Computed values

We ran PBEsol+DMFT on tetragonal Ti₅MoCu₄ (#123) and found that its largest long-lived d-shell local moment in the paramagnetic state is 0.597 μB, its max. d-shell μ_inst is 1.742 μB and its mass enhancement factor is 1.454. When monoclinic Cs₂KRbSe₆ (#8) is calculated with DFT (PBEsol), the hole effective mass (harmonic mean over directions) is 1.663 m₀, the GH is 8.43 GPa, the Young's modulus (Voigt–Reuss–Hill average) is 21.38 GPa, the Hill-averaged Poisson ratio is 0.269 and the longitudinal wave velocity of the polycrystalline aggregate is 2.489 km s⁻¹. When triclinic AlGaP₂Te₄Se₄ (#1) (+1% uniaxial strain along [100]) is calculated with hybrid DFT (HSE06), the largest Se–ligand distance in the first coordination shell is 2.445 Å and the average strain perpendicular to the loading direction is -0.253 %. We ran r²SCAN+rVV10 on VAg6In (P4/mmm) (remark: not the ground state) and found that its average DOS within approximately ±0.2 eV of the Fermi level is 0.393 states/eV per atom, its spin polarization near the Fermi level is 15.00 % and its largest single-site spin moment (m_max) is 2.858 μB. We ran PET-OMAD-S (machine-learned potential) on gamma-lithium phosphate (+3% biaxial strain in the (010) plane, other dimensions held) and found that its E_strain is 8.087 meV/atom and its average in-plane stress (tensile positive) is 4.163 GPa. When monoclinic Sc₆Co₃AsP₂ (#5) (at 10 GPa) is calculated with PBEsol+DMFT, the largest long-lived d-shell local moment in the paramagnetic state is 0.188 μB, the max. d-shell μ_inst is 1.408 μB and the mass enhancement factor is 1.236. We ran LDA+U on Hg3PbS2Se2 (Cmm2) and found that its computed bandgap is 0.4 eV. We ran BEEF-vdW on cubic CuIn₄AlO₈ (#216) and found that its average DOS within approximately ±0.4 eV of the Fermi level is 0.439 states/eV per atom and its largest single-site spin moment (m_max) is 0.170 μB. We ran SevenNet-l3i5 (machine-learned potential) on monoclinic BaSr₃Au₄Pb₄ (#12) and found that its cell volume per atom is 31 Å3/atom. We ran DFT (PBEsol) on Sc4TiTe3 (Pm-3m) (remark: doubtful) and found that its largest single-site spin moment (m_max) is 0.465 μB. When monoclinic Ta₂P₃ (#12) is calculated with mBEEF (remark: doubtful: it includes the strain energy of another functional's geometry), the formation enthalpy is -0.5 eV per atom. We ran DFT (r2SCAN) on Ir2Si (Fm-3m) (remark: doubtful) and found that its ρ is 15.44 g/cc. When Ir2Si (Pnma) is measured, the density is 17.066 g/cm³ (X-ray). We ran PET-MAD-S 1.6 (machine-learned potential) on rhombohedral In₂Ga₃P₂Sb₃ (#160) and found that its stiffness matrix element C44 is 25.74 GPa, its Hill-averaged Poisson ratio is 0.272, its hardness (Vickers, empirical estimate) is 4.305 GPa, its longitudinal wave velocity of the polycrystalline aggregate is 4.178 km s⁻¹, its isotropic aggregate VS is 2.339 km s⁻¹ and its elastic Debye temperature θD is 256.5 K. When monoclinic YMn₃Ga₉ (#12) (-1.5% uniaxial strain along [001]) is calculated with PBEsol+DMFT, the computed bandgap is 0.0 eV. When tetragonal Sb₂S₂Te (#139) is calculated with r²SCAN+D4, the spectral reflectance at 589 nm is 59.64 %, the refractive index n (λ = 589 nm) is 5.233, the extinction coefficient at 589 nm is 3.607, the refractive index n (λ = 193 nm) is 1.158 and the extinction coefficient at 193 nm is 1.829. We ran r²SCAN-L on trigonal Ni₂Cu (#164) and found that its net magnetic moment μ is 0.3 μ_B/atom. When trigonal BaScCoO₆ (#149) is calculated with MACE-MPA-0 (machine-learned potential), the incompressibility is 91 GPa. We ran PBEsol+D3(BJ) on triclinic C₄H₁₂F₄O₂Se₂Sn₂ (#2) (+1.2% uniaxial strain along [100]) (remark: doubtful: the cell may not be fully relaxed) and found that its average electron effective mass is 1.43 m₀. When monoclinic V₄CoSe₈ (#12) (on the lattice of Ti4CoSe8) is calculated with DFT (PBEsol), the net magnetic moment μ is 0.2 μ_B/atom. We ran evGW@r²SCAN on triclinic Si₄AsN₃O₂ (#1) (P1 order with 54% unlike pairs) and found that its computed bandgap is 5.4 eV. We ran r²SCAN+rVV10 on Pt10InPb (Pmmm) and found that its average DOS within approximately ±0.4 eV of the Fermi level is 0.790 states/eV per atom. When rhombohedral copper stannate (#148) is calculated with DFT (PBEsol), the cell volume per atom is 11 Å3/atom. We ran DFT (PBEsol) on rhombohedral Zr₄CuZnGa₂ (#166) and found that its cell volume per atom is 18 Å3/atom. When cubic IrRu₇ (#225) is calculated with PBEsol+DMFT, the computed bandgap is 0.0 eV. When rhombohedral MnIr₂Sn₄ (#166) is calculated with BEEF-vdW (remark: not the ground state), the cell volume per atom is 20 Å3/atom. We ran r²SCAN-L on Hf6MnAsP (P-6) (no spin) and found that its cell volume per atom is 18 Å3/atom. We ran HSE06+D3 on trigonal Cd₂Al₂Se₃Te₂ (#164) and found that its ρ is 5.206 g/cc, its mean nearest-neighbour (NN) spacing is 2.546 Å, its a-axis length is 4.111 Å, its unit cell dimension c is 16.80 Å and its average distance from the Cd site to its 6 nearest neighbors is 2.819 Å. We ran DFT (LDA) on trigonal RbLiRhF₆ (#149) and found that its largest single-site spin moment (m_max) is 0.677 μB. When tetragonal Rh₈Cu (#139) is calculated with DFT (r2SCAN), the a-axis length is 8.037 Å, the unit cell dimension c is 3.795 Å, the ρ is 12.01 g/cc, the mean nearest-neighbour (NN) spacing is 2.668 Å, the shortest center-to-vertex distance in the Cu coordination polyhedron is 2.678 Å and the largest Cu–ligand distance in the first coordination shell is 2.690 Å. When Hg2Cd2S3Se (P4/mmm) is calculated with hybrid DFT (HSE06) (remark: doubtful: it includes the strain energy of another functional's geometry), the formation enthalpy is -0.3 eV per atom. We ran PBEsol+DMFT on tetragonal Co₃Mn₂Pd₂Ni (#115) and found that its largest long-lived d-shell local moment in the paramagnetic state is 3.724 μB and its max. d-shell μ_inst is 3.845 μB. When Mn4FePt3 (Pmmm) is calculated with PBEsol+DMFT, the largest long-lived d-shell local moment in the paramagnetic state is 3.787 μB and the max. d-shell μ_inst is 3.910 μB.